DFT results

r2SCAN+rVV10 run on Hf2Si2O5N2 (amorphous), reaction Si-N + H2 → Si-H + H-N of one molecule with one Si-N bond, at one 1.74 Å bond picked as typical, with the attacked Si bonded to 1 O and 3 N, and the leaving N to 2 Si and 1 Hf at angles of 91° and 138° to the bond, in the product (remark: a learned potential made the glass; the attacked bond doesn't fully break) finished: distance between the attacked Si and the leaving N = 2.05 Å, distance between the attacked Si and the attacking H of the molecule = 1.49 Å, internuclear distance r between the attacking and transferred H atoms of the molecule = 3.29 Å, r(leaving N···transferred H) = 1.03 Å